First-principles data

At the r2SCAN+rVV10 level, Ag2SiTe4 (#121) shows a shortest Si–Te distance of 2.52 angstrom and a shortest Ag–Te distance of 2.73 angstrom.